DFT results

Within r2SCAN+rVV10, a single Mn adatom on Mo(110) under 3% of biaxial compression is found to have a distance to the nearest Mo atom (at the easiest hop's saddle) of 2.58 Å, a height above the clean surface's outermost atom (at the easiest hop's saddle) of 2.17 Å, a Bader charge (at the easiest hop's saddle) of 0.31 e and a magnitude of its Hirshfeld spin moment (at the easiest hop's saddle) of 4.46 μB.